DFT results

compound & symmetry & functional & result \\
\hline
SrCaN & P21/m, No. 11 & r2SCAN+rVV10 & electrons per atom (filled shells, N 2p) 4.9; band centre from the Fermi level (filled shells, N 2p) -1.98 eV \\
ZrCuSn2 & P4/nmm, No. 129 & r2SCAN & electrons per atom (filled shells, Sn 5p) 2.9; band centre from the Fermi level (filled shells, Sn 5p) -3.13 eV \\
Pt5As2 & C2/c, No. 15 & r2SCAN & electrons per atom (filled shells, Pt 5d) 8.9; band centre from the Fermi level (filled shells, Pt 5d) -3.57 eV; electrons per atom (filled shells, As 4s) 1.7; band centre from the Fermi level (filled shells, As 4s) -12.37 eV; electrons per atom (filled shells, As 4p) 3.3; band centre from the Fermi level (filled shells, As 4p) -5.41 eV \\
Cs2PdI2Br2 & Pmm2, No. 25 & r2SCAN+rVV10 & electrons per atom (filled shells, Br 4p) 5.5; band centre from the valence band top (filled shells, Br 4p) -1.90 eV \\
K4In2Si8O21 & P21/c, No. 14 & r2SCAN & electrons per atom (filled shells, Si 3p) 0.9; band centre from the valence band top (filled shells, Si 3p) -4.50 eV; electrons per atom (filled shells, O 2p) 5.2; band centre from the valence band top (filled shells, O 2p) -2.55 eV \\
Ca2AuZn2 & C2/m, No. 12 & r2SCAN & electrons per atom (filled shells, Au 5d) 9.8; band centre from the Fermi level (filled shells, Au 5d) -4.91 eV; electrons per atom (filled shells, Zn 3d) 10; band centre from the Fermi level (filled shells, Zn 3d) -7.44 eV \\
La2MnPt3Ga4 & P-4m2, No. 115 & r2SCAN & electrons per atom (filled shells, La 5d) 2.1; band centre from the Fermi level (filled shells, La 5d) -2.56 eV; electrons per atom (filled shells, La 4f) 0.2; band centre from the Fermi level (filled shells, La 4f) -1.88 eV; electrons per atom (filled shells, Mn 3d) 5.5; band centre from the Fermi level (filled shells, Mn 3d) -3.17 eV \\
ordered Rb2AuAs0.5P0.5 & Amm2, No. 38 & r2SCAN+rVV10 & electrons per atom (filled shells, As 4p) 4.5; band centre from the valence band top (filled shells, As 4p) -1.65 eV; electrons per atom (filled shells, P 3p) 4.4; band centre from the valence band top (filled shells, P 3p) -1.84 eV \\
CH6Cl3HgN & P32, No. 145 & r2SCAN+rVV10 & electrons per atom (filled shells, C 2p) 3.2; band centre from the valence band top (filled shells, C 2p) -4.42 eV; electrons per atom (filled shells, Cl 3p) 5.6; band centre from the valence band top (filled shells, Cl 3p) -1.38 eV \\
Sc2Ni3Si5 & Cmc21, No. 36 & r2SCAN & electrons per atom (filled shells, Sc 3d) 2.1; band centre from the Fermi level (filled shells, Sc 3d) -3.13 eV; electrons per atom (filled shells, Ni 3d) 8.9; band centre from the Fermi level (filled shells, Ni 3d) -3.40 eV; electrons per atom (filled shells, Si 3p) 2.9; band centre from the Fermi level (filled shells, Si 3p) -4.69 eV \\
lanthanum tantalum oxynitride & Fmmm, No. 69 & r2SCAN & electrons per atom (filled shells, La 5d) 1.2; band centre from the valence band top (filled shells, La 5d) -3.29 eV; electrons per atom (filled shells, La 4f) 0.2; band centre from the valence band top (filled shells, La 4f) -2.06 eV; electrons per atom (filled shells, Ta 5d) 2.5; band centre from the valence band top (filled shells, Ta 5d) -4.13 eV \\
LaPd2In5 & Immm & r2SCAN & electrons per atom (filled shells, La 5d) 1.9; band centre from the Fermi level (filled shells, La 5d) -2.17 eV; electrons per atom (filled shells, La 4f) 0.2; band centre from the Fermi level (filled shells, La 4f) -1.45 eV; electrons per atom (filled shells, Pd 4d) 9.3; band centre from the Fermi level (filled shells, Pd 4d) -3.51 eV \\
Hf6Rh7Al16 & Fm-3m, No. 225 & r2SCAN & electrons per atom (filled shells, Hf 5d) 3.1; band centre from the Fermi level (filled shells, Hf 5d) -1.85 eV; electrons per atom (filled shells, Rh 4d) 8.5; band centre from the Fermi level (filled shells, Rh 4d) -3.07 eV; electrons per atom (filled shells, Al 3p) 2.2; band centre from the Fermi level (filled shells, Al 3p) -3.63 eV \\
YNb2Fe9 & R-3m, No. 166 & r2SCAN & electrons per atom (filled shells, Y 4d) 2.4; band centre from the Fermi level (filled shells, Y 4d) -2.43 eV; electrons per atom (filled shells, Nb 4d) 4.3; band centre from the Fermi level (filled shells, Nb 4d) -2.56 eV; electrons per atom (filled shells, Fe 3d) 6.8; band centre from the Fermi level (filled shells, Fe 3d) -2.51 eV \\
Ce3PrPm2N6 & C2/m, No. 12 & r2SCAN & electrons per atom (filled shells, Ce 5d) 1.6; band centre from the Fermi level (filled shells, Ce 5d) -2.91 eV; electrons per atom (filled shells, Ce 4f) 1.0; band centre from the Fermi level (filled shells, Ce 4f) -1.13 eV; electrons per atom (filled shells, Pr 5d) 1.6; band centre from the Fermi level (filled shells, Pr 5d) -2.62 eV \\
Cu3Ta8S24 & Pm, No. 6 & r2SCAN & electrons per atom (filled shells, Cu 3d) 9.6; band centre from the Fermi level (filled shells, Cu 3d) -3.20 eV; electrons per atom (filled shells, Ta 5d) 3.7; electrons per atom (filled shells, S 3p) 4.4; band centre from the Fermi level (filled shells, S 3p) -4.34 eV \\
Ra2HgF8 & Immm, No. 71 & r2SCAN & electrons per atom (filled shells, Hg 5d) 9.3; band centre from the Fermi level (filled shells, Hg 5d) -6.04 eV; electrons per atom (filled shells, F 2p) 5.7; band centre from the Fermi level (filled shells, F 2p) -2.09 eV \\
RbPbMnBr5 & C2/c & r2SCAN+U+rVV10 & electrons per atom (filled shells, Rb 4p) 6.0; band centre from the valence band top (filled shells, Rb 4p) -9.68 eV; electrons per atom (filled shells, Pb 6s) 2.0; band centre from the valence band top (filled shells, Pb 6s) -6.45 eV; electrons per atom (filled shells, Pb 6p) 1.4; electrons per atom (filled shells, Mn 3d) 5.2 \\
Ni15GaGe4 & P4/mmm, No. 123 & r2SCAN & electrons per atom (filled shells, Ni 3d) 8.9; band centre from the Fermi level (filled shells, Ni 3d) -2.01 eV; electrons per atom (filled shells, Ga 4s) 1.3; band centre from the Fermi level (filled shells, Ga 4s) -7.42 eV; electrons per atom (filled shells, Ga 4p) 2.5; band centre from the Fermi level (filled shells, Ga 4p) -4.38 eV \\
La2Ni4PdGa3 & P-4m2 & r2SCAN & electrons per atom (filled shells, Pd 4d) 9.3; band centre from the Fermi level (filled shells, Pd 4d) -3.21 eV; electrons per atom (filled shells, Ga 4s) 1.3; band centre from the Fermi level (filled shells, Ga 4s) -6.74 eV; electrons per atom (filled shells, Ga 4p) 2.3; band centre from the Fermi level (filled shells, Ga 4p) -2.75 eV \\
K3Mn4F12 & Im-3m, No. 229 & r2SCAN+U & electrons per atom (filled shells, K 3p) 6.0; band centre from the Fermi level (filled shells, K 3p) -12.92 eV; electrons per atom (filled shells, Mn 3d) 5.0; band centre from the Fermi level (filled shells, Mn 3d) -3.07 eV; electrons per atom (filled shells, F 2p) 5.7; band centre from the Fermi level (filled shells, F 2p) -4.94 eV \\
CsRh5Se8 & C2/m, No. 12 & r2SCAN & electrons per atom (filled shells, Cs 5p) 6.0; band centre from the valence band top (filled shells, Cs 5p) -9.33 eV; electrons per atom (filled shells, Rh 4d) 8.0; band centre from the valence band top (filled shells, Rh 4d) -2.69 eV; electrons per atom (filled shells, Se 4p) 4.4; band centre from the valence band top (filled shells, Se 4p) -3.64 eV \\
Sc5Hf5Ge6 & Amm2, No. 38 & r2SCAN & electrons per atom (filled shells, Sc 3d) 1.9; band centre from the Fermi level (filled shells, Sc 3d) -1.98 eV; electrons per atom (filled shells, Hf 5d) 3.0; band centre from the Fermi level (filled shells, Hf 5d) -2.07 eV; electrons per atom (filled shells, Ge 4s) 1.3; band centre from the Fermi level (filled shells, Ge 4s) -9.12 eV \\
Pt11Ga5 & P2/m & r2SCAN & electrons per atom (filled shells, Pt 5d) 9.0; band centre from the Fermi level (filled shells, Pt 5d) -3.44 eV; electrons per atom (filled shells, Ga 4s) 1.2; band centre from the Fermi level (filled shells, Ga 4s) -7.24 eV; electrons per atom (filled shells, Ga 4p) 2.1; band centre from the Fermi level (filled shells, Ga 4p) -4.93 eV \\